DFT results

r2SCAN+rVV10 predicts that triclinic PtC₈H₁₂S₄ (space group P1̄) has a Pugh's ratio B/G of 2.28, a longitudinal sound velocity of 2.74 km s⁻¹, a transverse speed of sound of 1.44 km s⁻¹, an average sound velocity of 1.61 km s⁻¹, a ΘD of 214 K and a minimum lattice contribution to the thermal conductivity of 0.63 W/m-K.